First-principles data

Nb2 Se3 in No. 11, +2.4% uniaxial deformation along [100] by DFT-PBE → maximum distance from Se to its first-shell neighbors 3.102 Å, strain averaged over the two transverse directions -0.460 %
Ag2 Al1 Ga1 O4 in No. 12, under an applied pressure of 15 GPa by PBE+D3(BJ) → electron effective mass 0.28 m_0
cotunnite HfO2 in Pnma, +1% biaxial strain in the (010) plane by HSE06@PBE → computed E$_g$^dir 4.995 eV [experiment: unstrained HfO2 (phase not stated): smallest direct gap = 5.9 eV]
B2 Hg1 O6 Ti1 in No. 148, -1.5% biaxial strain parallel to (0001) by DFT-PBEsol → atomic volume 10.3 Å^3/atom